{"compound": "Pd3CuZn4", "space_group": "No. 123", "method": "r2SCAN", "Pd 4d PDOS per atom integrated over occupied states": 9.6, "Pd 4d-band center vs. EF (occupied states) [eV]": -3.39, "Cu 3d PDOS per atom integrated over occupied states": 9.8, "Cu 3d-band center vs. EF (occupied states) [eV]": -3.42, "Zn 3d PDOS per atom integrated over occupied states": 10, "Zn 3d-band center vs. EF (occupied states) [eV]": -7.60}
{"compound": "Y4(Te4O10)(SO4)4", "space_group": "P-1", "method": "r2SCAN", "S 3p PDOS per atom integrated over occupied states": 1.2, "sulfur 3p band centre (filled states only, valence band top at zero) [eV]": -6.28, "O 2p PDOS per atom integrated over occupied states": 4.9, "oxygen 2p band centre (filled states only, valence band top at zero) [eV]": -2.53}
{"compound": "CaPt4Sn", "space_group": "No. 216", "method": "r2SCAN", "Pt 5d PDOS per atom integrated over occupied states": 9.1, "Pt 5d-band center vs. EF (occupied states) [eV]": -3.34, "Sn 5s PDOS per atom integrated over occupied states": 1.7, "Sn 5s-band center vs. EF (occupied states) [eV]": -7.04, "Sn 5p PDOS per atom integrated over occupied states": 2.5, "Sn 5p-band center vs. EF (occupied states) [eV]": -4.23}
{"compound": "LuB2C", "space_group": "No. 55", "method": "r2SCAN", "C 2p PDOS per atom integrated over occupied states": 3.3, "C 2p-band center vs. EF (occupied states) [eV]": -5.39}
{"compound": "Cs2CeAu2Se4", "space_group": "No. 12", "method": "r2SCAN+rVV10", "Cs 5p PDOS per atom integrated over occupied states": 6.0, "cesium 5p band centre (filled states only, valence band top at zero) [eV]": -8.87, "Ce 5d PDOS per atom integrated over occupied states": 2.2, "Ce 4f PDOS per atom integrated over occupied states": 1.1, "cerium 4f band centre (filled states only, valence band top at zero) [eV]": -1.08, "Au 5d PDOS per atom integrated over occupied states": 9.6}
{"compound": "Ba2NiAsN", "space_group": "P4/mmm", "method": "r2SCAN", "Ba 5p PDOS per atom integrated over occupied states": 6.0, "Ba 5p-band center vs. EF (occupied states) [eV]": -13.46, "Ni 3d PDOS per atom integrated over occupied states": 8.6, "Ni 3d-band center vs. EF (occupied states) [eV]": -2.14, "As 4s PDOS per atom integrated over occupied states": 1.8, "As 4s-band center vs. EF (occupied states) [eV]": -9.49}
{"compound": "Nb2SbO6", "space_group": "No. 15", "method": "r2SCAN", "O 2p PDOS per atom integrated over occupied states": 4.9, "O 2p-band center vs. EF (occupied states) [eV]": -5.83}
{"compound": "La2Pd4Al3", "space_group": "No. 64", "method": "r2SCAN", "La 5d PDOS per atom integrated over occupied states": 2.2, "La 5d-band center vs. EF (occupied states) [eV]": -2.62, "La 4f PDOS per atom integrated over occupied states": 0.2, "La 4f-band center vs. EF (occupied states) [eV]": -2.21, "Pd 4d PDOS per atom integrated over occupied states": 9.3, "Pd 4d-band center vs. EF (occupied states) [eV]": -3.61}
{"compound": "HfZrNi2Pd2In2", "space_group": "P-4m2", "method": "r2SCAN", "Hf 5d PDOS per atom integrated over occupied states": 3.0, "Hf 5d-band center vs. EF (occupied states) [eV]": -2.84, "Zr 4d PDOS per atom integrated over occupied states": 3.0, "Zr 4d-band center vs. EF (occupied states) [eV]": -2.65, "Ni 3d PDOS per atom integrated over occupied states": 8.9, "Ni 3d-band center vs. EF (occupied states) [eV]": -1.80}
{"compound": "Mn3CrP6Te2O24", "space_group": "No. 1", "method": "r2SCAN+U", "Mn 3d PDOS per atom integrated over occupied states": 5.1, "manganese 3d band centre (filled states only, valence band top at zero) [eV]": -2.83, "Cr 3d PDOS per atom integrated over occupied states": 4.0, "chromium 3d band centre (filled states only, valence band top at zero) [eV]": -2.36, "P 3p PDOS per atom integrated over occupied states": 1.0, "phosphorus 3p band centre (filled states only, valence band top at zero) [eV]": -6.10}
{"compound": "La4N2TeSe2", "space_group": "No. 12", "method": "r2SCAN+rVV10", "La 5d PDOS per atom integrated over occupied states": 1.7, "lanthanum 5d band centre (filled states only, valence band top at zero) [eV]": -2.31, "La 4f PDOS per atom integrated over occupied states": 0.2, "lanthanum 4f band centre (filled states only, valence band top at zero) [eV]": -0.99, "N 2p PDOS per atom integrated over occupied states": 3.8, "nitrogen 2p band centre (filled states only, valence band top at zero) [eV]": -1.14}
{"compound": "Cs2TlNi2F7", "space_group": "I4/mmm", "method": "r2SCAN+U", "Cs 5p PDOS per atom integrated over occupied states": 5.9, "cesium 5p band centre (filled states only, valence band top at zero) [eV]": -6.38, "Tl 6s PDOS per atom integrated over occupied states": 1.9, "thallium 6s band centre (filled states only, valence band top at zero) [eV]": -1.76, "Tl 6p PDOS per atom integrated over occupied states": 0.5, "thallium 6p band centre (filled states only, valence band top at zero) [eV]": -3.51}
{"compound": "C11H17NO3S", "space_group": "No. 2", "method": "r2SCAN+rVV10", "C 2p PDOS per atom integrated over occupied states": 2.9, "carbon 2p band centre (filled states only, valence band top at zero) [eV]": -4.16, "H 1s PDOS per atom integrated over occupied states": 0.7, "hydrogen 1s band centre (filled states only, valence band top at zero) [eV]": -4.76, "O 2p PDOS per atom integrated over occupied states": 4.8, "oxygen 2p band centre (filled states only, valence band top at zero) [eV]": -3.20}
{"compound": "CsInUBr6", "space_group": "No. 163", "method": "r2SCAN+U", "Cs 5p PDOS per atom integrated over occupied states": 6.0, "cesium 5p band centre (filled states only, valence band top at zero) [eV]": -7.69, "In 5s PDOS per atom integrated over occupied states": 1.9, "indium 5s band centre (filled states only, valence band top at zero) [eV]": -2.09, "In 5p PDOS per atom integrated over occupied states": 0.8, "U 6d PDOS per atom integrated over occupied states": 2.2}
{"compound": "AgAuZn4", "space_group": "No. 216", "method": "r2SCAN", "Ag 4d PDOS per atom integrated over occupied states": 9.9, "Ag 4d-band center vs. EF (occupied states) [eV]": -5.09, "Au 5d PDOS per atom integrated over occupied states": 9.8, "Au 5d-band center vs. EF (occupied states) [eV]": -4.85, "Zn 3d PDOS per atom integrated over occupied states": 10, "Zn 3d-band center vs. EF (occupied states) [eV]": -8.14}
{"compound": "La6Au2Al", "space_group": "No. 71", "method": "r2SCAN", "Al 3p PDOS per atom integrated over occupied states": 2.1, "Al 3p-band center vs. EF (occupied states) [eV]": -1.38}